Calculated properties

otherwise clean GaAs(110) surface, reaction AsH2* → AsH* + H* (decomposition of an adsorbed fragment; the group's H moves to a surface As atom that is three or more bonds from its site, and its As atom bonds to a surface As atom that is three or more bonds from its site) at two bonded surface atoms (Ga-AsH2 and As-H), in-plane supercell area 1.35 nm² by r²SCAN+rVV10 -> d(H–As) at the TS (bond formed) 1.51 Å, TS distance between the two As atoms that become bonded 3.13 Å, d(As–H) at the TS (bond cleaved) 3.09 Å, lower bound on the TS imaginary frequency 39 cm-1